Computed values

| compound | symmetry | case | functional | remark | result |
|---|---|---|---|---|---|
| SrInBi2 | P4/mmm | neutral Bi vacancy, 32-atom cell | DFT (PBEsol) | - | density of states within about 0.4 eV of the Fermi energy 0.468 states/eV per atom |
| Y2Cu2P3 | P-1 | neutral P-on-Cu antisite (site 2 of 2), 28-atom cell | SOGGA | - | density of states within about 0.4 eV of the Fermi energy 0.242 states/eV per atom |
| triclinic Na₃LiWO₅ | #2 | (110) facet, 8.7 Å film | DFT (PBEsol) | - | γ_surf 0.46 J/m² |
| tetragonal K₂CuO₂ | #139 | - | DFT-LDA | doubtful: it includes the strain energy of another functional's geometry | formation enthalpy -1.17 eV/atom |
| rhombohedral In₂Ga₅As₆Sb | #160 | neutral Ga on the In site (Ga_In) (next to 4 As), 42-atom cell, from the pure elements | hybrid DFT (HSE06) | doubtful: it includes the strain energy of another functional's geometry | formation enthalpy -0.33 eV |
| monoclinic HfSn₃S₈ | #6 | neutral missing S atom (V_S) (site 4 of 8), 24-atom cell | r2SCAN+D3(BJ) | - | average outward relaxation of the first-neighbor shell around the defect 0.020 Å; maximum change in position of a host atom 0.624 Å |
| orthorhombic Y₂AuZn₃Ga₄ | #21 | Al substituting for Ga (Al_Ga) (site 1 of 3), 1 in 12 | DFT (PBEsol) | - | energy of substitution 0.07 eV |
| monoclinic In₃Ga₂As₃PSb | #8 | - | MS0 | doubtful: it includes the strain energy of another functional's geometry | formation enthalpy -0.20 eV/atom |